CuAu-ordered AgInSe2 in P-4m2 was studied in TASK, where its conduction-band effective mass equals 0.11 mₑ.